DFT results

crystal  symmetry  case  method  E<sub>vac</sub> − E<sub>VBM</sub> [eV]
FrOsF6  R-3  (11-20) surface, 4.0 Å film  r2SCAN+D3(BJ)-ATM  7.1
Ba1 S2  C2/c, No. 15  (010) face, t<sub>film</sub> = 4.7 Å  SCAN  5.5
Se3 Te1 Zr2  Cm, No. 8  2D slab, 2 monolayers  r2SCAN meta-GGA  5.3
I1 Sb1 Zn1  Cmcm, No. 63  2D slab, 2 monolayers  rVV10  5.0
Co1 H6 Rb3  Fm-3m, No. 225  (110) face, t<sub>film</sub> = 11.9 Å  DFT (PBEsol)  2.5
Al2 As1 In1 Sb2  Imm2, No. 44  (010) face, t<sub>film</sub> = 12.9 Å  DFT (PBEsol)  4.9
Ge1 Rh1 Te3  R-3, No. 148  2D slab, 3 monolayers  r2SCAN meta-GGA  5.0
Cd4 S5 Zn1  -  (010)-oriented film, thickness ≈ 10 Å, indexed as {110} in the underlying cubic cell, Te substituted for the outermost S  TASK  4.9